First-principles data

r²SCAN run on MgNi2P (space group Pnma, #62) finished: colour CIELAB (L*) = 75, colour CIELAB (a*) = 1, colour CIELAB (b*) = 5, colour CIELAB (C*) = 5
r²SCAN+rVV10 run on Zn2AlTe4 (space group P-42m) finished: colour CIELAB (L*) = 48, colour CIELAB (a*) = -2, colour CIELAB (b*) = -13, colour CIELAB (C*) = 13